{"compound": "M'-type LuTaO4", "method": "MACE-MPA-0+D3(BJ) (machine-learned potential)", "Hill shear modulus [GPa]": 61.56, "polycrystalline Young's modulus (Hill) [GPa]": 159.1, "ν (Hill average)": 0.292, "polycrystalline longitudinal sound velocity [km/s]": 4.609, "polycrystalline shear wave velocity [km/s]": 2.499, "Debye temperature ΘD from the average sound velocity [K]": 364.8}